## L12 TiAl3 [Pm-3m], dilute Au solute
r2SCAN results
remark: it replaces Al
enthalpy of solution at saturation: -0.19 eV
volume change: 0.6 Å³ per solute atom

## osbornite (titanium(III) nitride), dilute Al dopant
r2SCAN results
remark: it replaces Ti
enthalpy of solution at saturation: 0.97 eV
volume change: -2.0 Å³ per solute atom

## Mg2Pt [I4/mcm], dilute Cu dopant
r2SCAN results
remark: it replaces Pt
enthalpy of solution at saturation: 0.34 eV
volume change: -3.9 Å³ per solute atom

## ZrTiN2 [P4/mmm], dilute Cu dopant
r2SCAN results
remark: it replaces Ti
enthalpy of solution at saturation: 0.72 eV
volume change: 1.0 Å³ per solute atom